DFT results

[r2SCAN+rVV10] polar orthorhombic ZrO2 (space group Pca2_1) with 6.25% of the cations replaced by La and 3.12% of the anions replaced by H, no applied stress, one quasirandom Zr30La2O62H2 supercell, single-domain homogeneous reversal by way of the T phase (P4_2/nmc) (remark: not checked against measurements): polarization switching barrier = 51.9 meV per formula unit, reaction energy of polarization switching, E_final − E_initial, without dopant rearrangement = 36.5 meV per formula unit, ½ΔP on switching, c-axis component = 47.5 μC cm⁻²
[r2SCAN] PtAl2 [Fm-3m, #225], CaF2-type, under uniaxial tensile stress along [211]: transverse strain perpendicular to the loading direction and to [01-1] at 1% tensile strain = -0.3 %, transverse strain perpendicular to the loading direction and to [01-1] at 2.5% tensile strain = -0.6 %, transverse strain perpendicular to the loading direction and to [01-1] at 5% tensile strain = -0.9 %, transverse strain perpendicular to the loading direction and to [01-1] at 6.2% tensile strain = -0.6 %
[PBE0-D3(BJ)/SMD//B3LYP-D4] the aqueous cleavage of the Ge-O bond of Ge(OH)-OGeOH (a cluster model of GeO) by acid hydrolysis with H3O⁺, 3 further explicit waters, etchant at 1 mol/L, associative path (remark: this method missed its lab check; in ωB97M-V/SMD it lies below a neighboring minimum, so is no barrier from that side): Gibbs free energy of TS3 (Ge-O bond formation) relative to the separated reactants at 25 °C = 19.5 kJ mol⁻¹, free energy of the Ge–O bond-breaking transition state TS4 relative to the isolated reactants at 25 °C = 14.5 kJ mol⁻¹
[optB88-vdW//rev-vdW-DF2] Al(Me-amd)I2/IrAl(110) (Al/Ir termination), Me-amd: N,N'-dimethylacetamidinate (remark: the same calculation in rev-vdW-DF2 missed its lab check on binding energies; an adsorbate has partly split; some starts fell apart, so it may be short-lived): adsorption Gibbs free energy ΔG_ads(T, p) at T = 400 °C and p = 10 Pa, harmonic approximation = -0.20 eV
[rev-vdW-DF2] Zr substitutional at the S site of freestanding single-layer 2H-MoS2: thermodynamically stable charge state with the Fermi level at mid-gap = 0.00 e
[ωB97M-V/SMD//B3LYP-D4] HCl-mediated splitting of the Al–O bond in the Al(OH)2(H2O)-OSi(OH)3 cluster model of aluminum silicate in aqueous media, 3 extra explicit H2O, [preassociated etchant] = 1 M, via initial coordination of the entering group to the metal (remark: this method missed its lab check; the metal has fewer neighbors than in many solids, so may react far more easily than its film; the metal may hold too few waters; ωB97M-V's barriers on metals are below measured ones; forms with a further bridge, which can be much lower, were left out): gas-phase electronic contribution to ΔG‡ at 25 °C = 4.6 kJ mol⁻¹, implicit-solvent correction to the activation free energy at 25 °C = 50.4 kJ mol⁻¹, ZPE part of the Gibbs barrier (25 °C) = 0.4 kJ mol⁻¹, entropic barrier −TΔS‡ at 25 °C = 9.9 kJ mol⁻¹
[PBEsol] Hf0.5Zr0.5O2:Pr (6.25 cat%) in the monoclinic P21/c phase with compensating V_O on 1.56% of sites, stress-free, Hf15Zr15Pr2O63 SQS supercell, one configuration (remark: not checked against measurements): one third of the trace of the optical dielectric tensor = 5.07
[LC-ωPBE-D3(BJ)/SMD//B3LYP-D4] aqueous cleavage of the Ge-H bond of GeH3-H by OH⁻ with N(CH3)4⁺, reactants plus 3 explicit H2O, preformed etchant complex conc. 1 M, associative mechanism (remark: this method missed its lab check; a structure keeps a stray imaginary mode): ΔG‡ for H transfer via TS3 measured from the separated reactants at 25 °C = 115.0 kJ mol⁻¹
[HISS] alpha-quartz SiO2, complex formed by H at an interstitial site and a Ge substitutional on Si, net spin moment: 0 μB for charge +1, 1 μB for charge 0 (remark: it has rearranged away from the named sites; one charge is never the lowest (negative U); one vibration describes it poorly; such barriers missed their lab check, and real ones can be far lower): classical electron trapping barrier from configuration-coordinate potential energy curves, defect charge +1 before capture = 0.13 eV, electron capture barrier from Marcus theory (initial charge state +1) = 0.00 eV, classical barrier to hole trapping by the defect in charge state 0, from configuration-coordinate curves = 1.72 eV, Marcus barrier for valence-band hole capture by the 0 charge state = 0.57 eV
[harmonic transition-state theory on r2SCAN+rVV10//rev-vdW-DF2] H-transfer step from adsorbed CH2N to the Pt(111) surface, CH2N* → HCN* + H* (remark: the same calculation in rev-vdW-DF2 missed its lab check on barriers): log10 of the forward rate constant in s⁻¹ at 200 °C = 2.1, log10 of the forward rate constant in s⁻¹ at 300 °C = 4.1, log10 of the forward rate constant in s⁻¹ at 400 °C = 5.5, log10 of the reverse rate coefficient in s⁻¹ per surface site at 300 °C, for unit coverages of the reacting species = 3.9
[HSE06] interstitial O in amorphous Ga-Zn oxide (Ga:Zn = 1:2), at a site where it rests at charge 0 as a peroxide ion, with O bonded to Zn at 1.97 Å, Zn at 2.04 Å, Zn at 2.20 Å, and O bonded to Zn at 2.01 Å, Ga at 2.20 Å, Zn at 2.50 Å (remark: a learned potential made the glass; not checked against measurements, and a related check on crystals missed; a single hole may be bound too weakly; one site in one model): Ec − ε(-2/-1) = 1.58 eV, ε(-2/-1) − Ev = 1.22 eV
[PBEsol on HSE06 geometries] diamond-cubic Ge [Fd-3m], Cd on Ge's site, at the measured lattice, charge 0, spin 1, about C3v symmetry, nucleus: Cd with 4 Ge at 2.51 to 2.57 Å, part of the defect, 2.57 Å from the atom with the most spin (remark: probably depends on the cell's size; sensitive to the k-mesh): net spin within the atom's Voronoi cell = 0.112 electrons